{"compound": "monoclinic C5Ta2WZr2", "space_group": "C2/m, No. 12", "system": "neutral zirconium-site vacancy (VZr), supercell of 30 atoms", "method": "rev-vdW-DF2", "electronic DOS in a window of about ±0.4 eV centered on the Fermi energy [states/eV per atom]": 0.268}
{"compound": "AuAg8", "system": "(110) film, about 12 Å thick ({100} on the underlying cubic axes), with In for the outermost Ag", "method": "r²SCAN", "vacuum work function [eV]": 3.94}
{"compound": "monoclinic C2HfNb2", "space_group": "C2/m, No. 12", "system": "yttrium at the hafnium position (YHf), 1 out of 7", "method": "LDA", "electronic DOS in a window of about ±0.4 eV centered on the Fermi energy [states/eV per atom]": 0.365}
{"compound": "tetragonal Al4ScY3", "space_group": "P4/mmm, No. 123", "system": "zinc at the aluminum position (ZnAl) (8-fold site), 1 out of 16", "method": "MACE-MPA-0 (machine-learned potential)", "energy of substitution [eV]": 0.04}